When interstitial Ir in α-quartz SiO2 [P3221] (in its lowest form at each charge) is calculated with HSE (remark: energies and stresses disagree on it; not checked against measurements), the rate of change with pressure of ET − EV for the (+2/+1) level is 77 meV/GPa and the pressure coefficient of the energy separation from the (+2/+1) level up to the CBM is 28 meV/GPa.